CaPu2I6 in C2/m; r2SCAN+rVV10; electrons per atom (filled shells, Pu 6d): 1.8; electrons per atom (filled shells, Pu 5f): 5.8; band centre from the Fermi level (filled shells, Pu 5f): -0.77 eV; electrons per atom (filled shells, I 5p): 5.3; band centre from the Fermi level (filled shells, I 5p): -4.59 eV
Ra2Y(BO3)2Cl in P21/m; DFT (r2SCAN); electrons per atom (filled shells, Cl 3p): 5.8; band centre from the valence band top (filled shells, Cl 3p): -2.23 eV
Cu5Zn in P-62m; DFT (r2SCAN); electrons per atom (filled shells, Cu 3d): 9.8; band centre from the Fermi level (filled shells, Cu 3d): -3.11 eV; electrons per atom (filled shells, Zn 3d): 10; band centre from the Fermi level (filled shells, Zn 3d): -7.68 eV
Fr2LiCeCl6 in Fm-3m; r2SCAN+U; electrons per atom (filled shells, Ce 5d): 1.6; electrons per atom (filled shells, Ce 4f): 1.2; band centre from the valence band top (filled shells, Ce 4f): -0.25 eV; electrons per atom (filled shells, Cl 3p): 5.6; band centre from the valence band top (filled shells, Cl 3p): -2.95 eV
Ti3NbRh4 in Pmma; DFT (r2SCAN); electrons per atom (filled shells, Ti 3d): 2.7; band centre from the Fermi level (filled shells, Ti 3d): -2.37 eV; electrons per atom (filled shells, Nb 4d): 4.2; band centre from the Fermi level (filled shells, Nb 4d): -2.83 eV; electrons per atom (filled shells, Rh 4d): 8.3; band centre from the Fermi level (filled shells, Rh 4d): -3.30 eV
InGa2Sn2 in P4/mbm; DFT (r2SCAN); electrons per atom (filled shells, Ga 4p): 1.7; band centre from the Fermi level (filled shells, Ga 4p): -4.10 eV; electrons per atom (filled shells, Sn 5s): 1.4; band centre from the Fermi level (filled shells, Sn 5s): -6.74 eV; electrons per atom (filled shells, Sn 5p): 2.4; band centre from the Fermi level (filled shells, Sn 5p): -3.48 eV
NaBeGaCl4 in P2_1/m; DFT (r2SCAN); electrons per atom (filled shells, Ga 4s): 1.9; band centre from the valence band top (filled shells, Ga 4s): -2.22 eV; electrons per atom (filled shells, Ga 4p): 0.7; electrons per atom (filled shells, Cl 3p): 5.5; band centre from the valence band top (filled shells, Cl 3p): -2.09 eV
Hf2Ni9As in P4/mmm; DFT (r2SCAN); electrons per atom (filled shells, As 4p): 3.8; band centre from the Fermi level (filled shells, As 4p): -5.74 eV
ErWO4Br in P-1; DFT (r2SCAN); electrons per atom (filled shells, Er 5d): 1.2; band centre from the valence band top (filled shells, Er 5d): -3.95 eV; electrons per atom (filled shells, W 5d): 3.1; band centre from the valence band top (filled shells, W 5d): -5.29 eV; electrons per atom (filled shells, O 2p): 4.8; band centre from the valence band top (filled shells, O 2p): -3.79 eV
Os3H2C8O8S2 in C2/c; r2SCAN+rVV10; electrons per atom (filled shells, O 2p): 4.4; band centre from the valence band top (filled shells, O 2p): -5.93 eV; electrons per atom (filled shells, S 3p): 4.5; band centre from the valence band top (filled shells, S 3p): -1.93 eV
Mg2TiRh3 in P4/mmm; DFT (r2SCAN); electrons per atom (filled shells, Ti 3d): 2.7; band centre from the Fermi level (filled shells, Ti 3d): -2.80 eV; electrons per atom (filled shells, Rh 4d): 8.6; band centre from the Fermi level (filled shells, Rh 4d): -2.49 eV
C8H5FeNO2S in P-1; r2SCAN+rVV10; electrons per atom (filled shells, C 2p): 2.6; band centre from the valence band top (filled shells, C 2p): -5.15 eV; electrons per atom (filled shells, O 2p): 4.4; band centre from the valence band top (filled shells, O 2p): -6.41 eV; electrons per atom (filled shells, S 3p): 4.2; band centre from the valence band top (filled shells, S 3p): -2.74 eV